[HSE06 hybrid DFT] rutile SnO₂ in #136, Ti substituting for Sn (Ti_Sn), charge +1, spin 1/2, about C2v symmetry, nucleus: Sn with 6 O at 2.06 to 2.09 Å, 4.2 Å from the atom with the most spin, mean of 4 alike (remark: the isotropic part lacks core polarization): principal ¹¹⁹Sn hyperfine value (smallest in size) = 7.19 MHz, principal ¹¹⁹Sn hyperfine value (middle in size) = 8.14 MHz, principal ¹¹⁹Sn hyperfine value (largest in size) = 8.42 MHz